Cu$_3$Au$_2$Pt$_2$ in P$\bar{1}$ was studied in EAM (force field), where its mean atomic volume equals 14.0 A^3/atom. Mg2Sb3As in Cm was studied in r2SCAN, where its mean atomic volume equals 27.0 A^3/atom. Al$_4$InAsSbP$_3$ in Cm was studied in PBEsol, where its mean atomic volume equals 23.4 A^3/atom. Within PET-MAD-S 1.6 (machine-learned potential), In3GaSb3As in Pm is found to have a mean atomic volume of 33.4 A^3/atom. Within PBEsol, ZnCu$_3$Pt in C2/m is found to have a mean atomic volume of 12.6 A^3/atom. Within PBEsol, Al$_4$Cu$_3$Ir$_4$Mo in C2 is found to have a mean atomic volume of 13.6 A^3/atom. IrV$_7$ in Im$\bar{3}$m was studied in HSE06, where its mean atomic volume equals 13.0 A^3/atom. V7Fe6 in R-3m was studied in r2SCAN (remark: doubtful), where its mean atomic volume equals 12.3 A^3/atom. SnPbSe$_2$ in P4/nmm was studied in PET-MAD-S 1.6 (machine-learned potential), where its mean atomic volume equals 28.8 A^3/atom. Within r2SCAN, In$_3$MgCo in Pm$\bar{3}$m is found to have a mean atomic volume of 23.7 A^3/atom. In$_4$Au$_2$TiZr in Cmmm was studied in PBEsol, where its mean atomic volume equals 19.4 A^3/atom. Within LDA, KTlLiRhF6 in F-43m is found to have a mean atomic volume of 12.5 A^3/atom. Within HSE12s, Ir$_2$HfSc in Immm is found to have a mean atomic volume of 16.9 A^3/atom. ScZrPtPd in F-43m was studied in r2SCAN, where its mean atomic volume equals 18.2 A^3/atom. Within PBEsol, Al$_2$GaPAs$_2$ in C2/m is found to have a mean atomic volume of 17.6 A^3/atom. MgCd2S3 in Cmc21 was studied in PBEsol, where its mean atomic volume equals 23.9 A^3/atom.